First-principles data

bare Ru(10-10) surface, recoil ejection of Ru from the surface, single trajectory, 8.388 eV recoil of the topmost Ru atom along the outward surface normal, 8 Ru–Ru bonds to the substrate, cell area 0.92 nm², T = 0 K; r2SCAN molecular dynamics; force pulling the Ru back (at 14.47 fs) 2.61 eV/Å; force pulling the Ru back (at 26.91 fs) 2.99 eV/Å; force pulling the Ru back (at 43.72 fs) 2.91 eV/Å; force pulling the Ru back (at 63.71 fs) 2.60 eV/Å; force pulling the Ru back (at 84.07 fs) 1.97 eV/Å; force pulling the Ru back (at 114.57 fs) 1.20 eV/Å